Computed values

| Compound | Symmetry | Case | Functional | Volume [Å³/atom] |
|---|---|---|---|---|
| monoclinic GaAlTe3 | Cc, #9 | - | PBEsol | 31.0 |
| tetragonal Cs2AsBr5 | I4mm, #107 | - | BLYP | 47.4 |
| tetragonal TiPdAu | I4mm, #107 | - | r²SCAN | 16.0 |
| L21 MnPd2In | - | (001) plane strained biaxially by +1.5% | LDA | 15.2 |